First-principles data

r²SCAN+rVV10 run on Te2Se in P63mc finished: mean onsite force constant of the tellurium atoms = 81 N/m, mean onsite force constant of the selenium atoms = 55 N/m
r²SCAN+rVV10 run on Cu2HgSiTe3Se in Cm finished: mean onsite force constant of the copper atoms = 68 N/m, mean onsite force constant of the mercury atoms = 63 N/m, mean onsite force constant of the silicon atoms = 180 N/m, mean onsite force constant of the tellurium atoms = 132 N/m, mean onsite force constant of the selenium atoms = 128 N/m
r²SCAN run on PdAu2F8 in P2_1/c finished: mean onsite force constant of the palladium atoms = 213 N/m, mean onsite force constant of the gold atoms = 542 N/m, mean onsite force constant of the fluorine atoms = 146 N/m
r²SCAN+U run on TiBO3 in C2/c finished: mean onsite force constant of the titanium atoms = 270 N/m, mean onsite force constant of the boron atoms = 601 N/m, mean onsite force constant of the oxygen atoms = 328 N/m